Simulation summary

* bare a-InGaZnO4 surface, O atom (in CHO2; bonded to C, and to In of the surface) of reacted HCOOH (split into CHO2 (on In and Zn) and H (on O)), coverage 0.86 per nm²: r²SCAN ΔSCF on r²SCAN+rVV10 geometries (remark: not checked against measurements; one small patch, and a learned potential made the glass; other products may be lower) E_B(O 1s) − E_B(O 1s, O bonded to C in HCOOH gas) -0.66 eV, ΔBE_initial(O 1s) vs. O bonded to C in HCOOH(g) 1.33 eV, final-state effect on the O 1s core-electron binding energy shift from O bonded to C in gaseous HCOOH -1.99 eV